First-principles data

Within r2SCAN+rVV10, an m-ZrO$_{2}$ ($\bar{1}$01) slab in vacuum (P21/c, 8 cation layers) (each surface carrying 5 added H$_{2}$O per 35 Å²) (remark: not checked against measurements) is found to have an average bond length d$_{avg}$ of surface O coordinated to 3 metal atoms of 2.11 Å, an avg. Bader charge of surface O (CN = 3) of -1.31 e, a mean surface M–(μ_1-OH) distance of 2.15 Å, a mean net Bader charge of OH attached to 1 cation at the surface of -0.71 e, a mean cation–OH bond distance for 2-fold coordinated OH at the surface of 2.27 Å and an avg. OH Bader charge (at the surface, bound to 2 cations) of -0.72 e.
Within r2SCAN+rVV10, a free-standing (001) film of 6 cation layers cut from polar orthorhombic (Pca21) HfO2 (polar axis c, with 2 × (O added as a peroxide) on each face per 26 Å² cell, faces named by its polarization as cut) (remark: not checked against measurements; the film left that phase as it relaxed, and what it became depends on the search) is found to have an average bond length of 3-fold coordinated O at the negative polar surface of 2.04 Å, a mean QTAIM charge of O coordinated by 3 cations at the negative-polarization surface of -1.27 e, an average bond length of 4-fold coordinated O at the negative polar surface of 2.23 Å, a mean QTAIM charge of O coordinated by 4 cations at the negative-polarization surface of -1.36 e, a mean bond length of peroxide O bound to 1 cation (at the polarization's negative face) of 2.01 Å and a mean Bader charge of peroxide O bound to 1 cation (at the polarization's negative face) of -0.52 e.
Within r2SCAN+rVV10, a freestanding (101)-oriented tetragonal Hf$_{0.5}$Zr$_{0.5}$O$_{2}$ (P42/nmc) thin film with a thickness of 10 cation layers (indices in the a, b, c = 3.6, 3.6, 5.2 Å setting, Hf/Zr alternating plane by plane, adsorbate-free) (remark: not checked against measurements) is found to have an average bond length d$_{avg}$ of surface O coordinated to 3 metal atoms of 2.23 Å, an avg. Bader charge of surface O (CN = 3) of -1.34 e, an average bond length d$_{avg}$ of surface O coordinated to 4 metal atoms of 2.20 Å and an avg. Bader charge of surface O (CN = 4) of -1.33 e.